According to PBEsol ΔSCF on r2SCAN geometries, a silicon-for-hafnium substitution next to a silicon-for-hafnium substitution in ordered Hf$_{0.5}$Zr$_{0.5}$O$_2$ (space group Pc) (polar orthorhombic phase, Hf and Zr in alternate (001) planes, charge 0, atom: Si with 5 O at 1.71 to 1.86 Å, part of the defect) (remark: such values missed their lab check; the frozen core may make Si's shifts 10 to 20% too large) has a Si 2p core-level binding energy shift relative to substitutional Si on the Hf site in charge state 0 of -0.15 eV.
According to r2SCAN ΔSCF on r2SCAN+rVV10 geometries, a surface O atom (bonded to H and 2 Hf; donating an H bond to O; level with the adsorbate-free surface's top heavy atom) beside reacted MeOH (split into CH3O (on Hf) and H (on O)) on pristine (001) facet of m-HfO$_2$ (coverage 0.95 per nm²) (remark: its lab check passed, but had no case like this; the surface is metastable, as it has a lower form; other products may be lower) has an O 1s core-electron binding energy (CEBE) from the adsorbate-free substrate's vacuum level on a scale anchored to one measured line of 537.44 eV, an O 1s chemical shift referenced to the substrate's own O 1s line of 1.39 eV, an O 1s core-level shift excluding final-state screening, relative to the same line of the substrate of 0.42 eV and an O 1s core-level shift from the substrate line (final-state part only) of 0.97 eV.
At the DFT-PBEsol level, wz-GaN with a cation-site Y concentration of 16.7% ((0001) film at +1% biaxial strain, one quasi-random Ga40Y8N48 cell, single domain) (remark: the same calculation in r2SCAN+rVV10 missed its lab check) shows a piezoelectric strain coefficient d$_{33}$,f of a clamped thin film, normal to the film plane of 6.24 pm/V.
At the DFT-PBEsol level, polar orthorhombic (Pca21) ZrO2 with Y on 6.25% of the cation sites and compensating vacancies on 1.56% of the O sites ((111) film at 0% biaxial strain, one quasi-random Zr30Y2O63 cell, uniform polarization reversal through the tetragonal structure) (remark: not checked against measurements) shows a ΔE$_{sw}$ (switching barrier) of 31.7 meV per formula unit, a ΔE between final and initial polarization states, E$_{final}$ − E$_{initial}$, with dopants kept on their original sites of 13.0 meV per formula unit and a P$_s$ along c (ΔP/2) of 48.8 μC/cm².
At the BEEF-vdW on rev-vdW-DF2 geometries level, an ordered monolayer of the carboxylic acid C7H6O2 (R-COOH → RCOO* + H*, R = phenyl, H* on a surface anion) on pristine α-Al$_2$O$_3$(0001) (2.56 molecules per nm², 1 per cell) (remark: not checked against measurements) shows a monolayer formation energy per molecule from the uncoated substrate and the vapor (negative values favorable) of -2.18 eV.
At the PBE0-D3(BJ) on r2SCAN+rVV10 geometries level, one H2 molecule in amorphous ZrO2 (at one cell's lowest site, centred 2.45 Å from the nearest atom of the undisturbed glass, closest contact H to O 2.38 Å) (remark: not checked against measurements; a learned potential made the glass; for the intact gas, which may also react with the glass) shows a ΔE$_{sol}$ (free gas → dissolved state, negative if exothermic) of 0.02 eV.
At the B3LYP-D4/C-PCM with no outer waters level, the aqueous species PdCl$_2$(OH)(H$_2$O)⁻ (square planar, singlet) shows a highest ν$_{harm}$ of 3794 cm-1.
According to hybrid DFT (HSE06), a carbon-for-silicon substitution in alpha-quartz SiO$_2$ (space group P3$_2$21) (remark: a charge may not be stable) has an emission FWHM at 300 K for electron capture in charge state +1 of 1.11 eV.
According to transition-state theory with Eckart tunneling on CCSD(T)//ωB97X-D3(BJ), the gas-phase ligand exchange Si(CH3)3(N(CH3)2) + AlH3 → SiH(CH3)3 + AlH2(N(CH3)2) (remark: not checked against measurements; overstated, as the saddle lies below the reactants) has a log10 of the bimolecular rate constant in cm³/(molecule·s) at 100 °C (high-pressure limit) of -13.8, a log10 of the bimolecular rate constant in cm³/(molecule·s) at 200 °C (high-pressure limit) of -14.0, a log10 of the bimolecular rate constant in cm³/(molecule·s) at 300 °C (high-pressure limit) of -14.1 and a log10 of the bimolecular rate constant in cm³/(molecule·s) at 400 °C (high-pressure limit) of -14.2.
At the rev-vdW-DF2 level, Cl atom transfer from adsorbed Al(C$_2$H$_5$)Cl to the Al-terminated RuAl(100) surface, leaving Al(C$_2$H$_5$)* (remark: this method puts whole depositions too far uphill) shows a surface reaction energy ΔE, each adsorbate in its own cell of 0.41 eV.
At the ωB97X-D3(BJ) level, gaseous CF3CH2I⁻ (doublet, anion of: 1,1,1-trifluoro-2-iodoethane) shows a highest Hirshfeld atomic spin density on any F atom of 0.04, a Hirshfeld spin population of the carbon atom with no attached hydrogen of 0.06, a Hirshfeld spin density on the CH$_2$ group of 0.59 and an I Hirshfeld spin population of 0.29.
According to LAK ΔSCF on r2SCAN geometries, an O atom (neighbours Ga at 1.81 Å (which has 4 O), Zn at 1.86 Å (3 O), Ga at 1.99 Å (3 O); 2.67 Å from the defect) at an O vacancy holding two H (charge 0; as two H on metals; the missing O was bonded to 1 Ga and 2 Zn; nearest metals Ga at 1.8 Å, Zn at 2.0 Å, Zn at 2.8 Å, In at 2.9 Å and Ga at 3.7 Å) in reduced-density amorphous InGaZnO$_4$ (ρ = 4.75 g cm⁻³) (remark: not checked against measurements; a learned potential made the glass) has an O 1s core-level shift (CLS) from the mean O binding energy in the pristine film of 0.60 eV.
According to LAK on r2SCAN geometries, a Ga atom (neighbours O at 1.82, 1.85, 1.86 and 1.87 Å; nearest metal Ga at 3.05 Å; 4.58 Å from the defect) at an O vacancy (charge +1; the missing O was bonded to 3 Ga; nearest metals Ga at 1.8 Å, Ga at 2.0 Å, Ga at 2.5 Å, In at 3.4 Å and Ga at 3.9 Å) in amorphous indium gallium oxide with an atomic In:Ga ratio of 1:1 (remark: a learned potential made the glass; it may ionize in a larger cell; this form is never the stable one in HSE06) has a s-orbital spin population in the atom's PAW sphere of 0.006 electrons, a n$_p$↑ − n$_p$↓ within the atomic PAW sphere of 0.005 electrons and a local d spin magnetization in the PAW sphere of 0.001 electrons.
According to DFT (r2SCAN), an O atom (bonded to 3 Hf at 2.06 to 2.07 Å; 4.1 Å into the amorphous HfO2 from the electrode's outer plane) in a stack of amorphous HfO2 between TiN(001) electrodes (remark: one small model of the interface; the stack has a lower, rebuilt form) has a Bader charge on O in the ground state of -1.34 e and a number of screening electrons drawn onto the core-hole atom in states within roughly 1 eV of the Fermi energy of 0.00.
According to PBEsol + Boltzmann transport with a constant mean free path, MgGa$_2$ (space group P6$_3$/mmc) (r2SCAN structure) (remark: the same calculation in r2SCAN missed its lab check) has a low-field ordinary Hall constant at 295 K for a field applied along the a direction (positive if hole-like) of -3.61 ×10⁻¹⁰ m³/C, a normal Hall coefficient at 295 K in a weak magnetic field parallel to c (negative for n-type conduction) of -2.78 ×10⁻¹⁰ m³/C and an ordinary R$_H$ at 295 K (low-field limit, directional average, negative if electron-like) of -3.33 ×10⁻¹⁰ m³/C.
At the LAK ΔSCF on r2SCAN geometries level, an added F atom (bonded to 1 Zr at 2.24 Å and 3 Ti at 2.26 to 2.42 Å; 1.3 Å outside the electrode's outer plane that the polarization points away from) at F on O's site (1.3 Å outside the electrode's outer plane that the polarization points away from) in a stack of orthorhombic Hf$_{0.5}$Zr$_{0.5}$O$_2$ sandwiched between two TiN(111) electrodes with 5.6 extra O/nm² (remark: atoms' shifts narrowly missed their lab check; one small model of the interface; the oxide has a head-to-head domain wall; the oxide's binding energies are probably too high) shows a F 1s core-electron binding energy (CEBE) from the Fermi level, with one-line calibration to experiment of 687.07 eV.
At the rev-vdW-DF2 level, the decomposition of adsorbed cyclo[CH$_2$CH$_2$CH$_2$CHCH$_2$CH$_2$CHCH] to adsorbed 1,5-cyclooctadiene and adsorbed H on Cu(111) (cod: 1,5-cyclooctadiene) (remark: not checked against measurements) shows a surface reaction energy ΔE, each adsorbate in its own cell of -0.11 eV.
According to scalar-relativistic MP2, a two-atom system of uncharged Ni and Sn in free space (lowest electronic state found, relative to the separate atoms) (remark: not checked against measurements) has an energy relative to the separated atoms at R = 0.8 Å of 395.1 eV, an energy relative to the separated atoms at R = 0.9 Å of 248.8 eV, an energy relative to the separated atoms at R = 1 Å of 157.5 eV, an energy relative to the separated atoms at R = 1.1 Å of 98.06 eV, an energy relative to the separated atoms at R = 1.2 Å of 59.87 eV and an energy relative to the separated atoms at R = 1.3 Å of 36.55 eV.
According to rev-vdW-DF2, the step in which adsorbed CCHCHC and adsorbed O react to give adsorbed CCHCC and adsorbed OH on W(110) (remark: this method missed its lab check) has an activation energy relative to the separately adsorbed reactants of 2.35 eV.
According to hybrid DFT (HSE06), an aluminum-for-titanium substitution next to an oxygen vacancy in anatase TiO$_2$ (space group I4$_1$/amd) (charge +2, spin 1/2, about C1 symmetry, nucleus: O with 3 Ti at 1.90 to 2.03 Å, 2.7 Å from the atom with the most spin) (remark: the defect's images may have set the spin's place) has an isotropic hyperfine parameter a for ¹⁷O of -9.51 MHz, a uniaxial hyperfine constant b of the oxygen-17 nucleus (A∥ = a + 2b) of -7.46 MHz, a spin-up minus spin-down electron count in the atom's Voronoi cell of 0.043 electrons, a s-orbital spin population in the atom's PAW sphere of 0.001 electrons and a N$_p$↑ − N$_p$↓ in the atom's PAW sphere of 0.038 electrons.
At the HSE06 (partly with r2SCAN force constants) + T-matrix and Boltzmann transport level, an antimony-for-zinc substitution in ZnO (charge +3, no free-carrier scattering, 1e20 defects/cm³) (remark: the same calculation in r2SCAN missed its lab check on dopants that give free carriers; the defect's scattering is probably a little low; the change in the bonds probably reaches beyond the atoms calculated; the longest shear waves are probably too slow) shows an average phonon-defect scattering rate at 0.5 THz of 0.15 ns⁻¹ and an average phonon-defect scattering rate at 1 THz of 2.1 ns⁻¹.
At the ωB97M-V//ωB97X-D3(BJ) level, gaseous CoI2 (name: cobalt diiodide) shows a proportion of Co 3d character in the extra electron's orbital in the optimised anion structure of 94 %, a proportion of I 5p character in the extra electron's orbital in the optimised anion structure of 5 % and a root-mean-square (RMS) radius of the orbital occupied by the extra electron in the geometry-optimized anion of 1.0 Å.
At the ωB97M-V//ωB97X-D3(BJ) level, the removal of NH$_3$ from gaseous BCl$_3$(NH$_3$) to leave BCl$_3$ (remark: not checked against measurements) shows a bond cleavage energy at 0 K of 0.99 eV.
At the detailed balance with unit sticking on optB88-vdW//rev-vdW-DF2 level, CH2CHCCH adsorbed on Ni/Si-terminated NiSi(010) (axes b < a < c) (remark: the same calculation in rev-vdW-DF2 missed its lab check on binding energies) shows a base-10 logarithm of the desorption rate constant in s⁻¹ at 200 °C of -15.2, a base-10 logarithm of the desorption rate constant in s⁻¹ at 300 °C of -9.1 and a base-10 logarithm of the desorption rate constant in s⁻¹ at 400 °C of -4.9.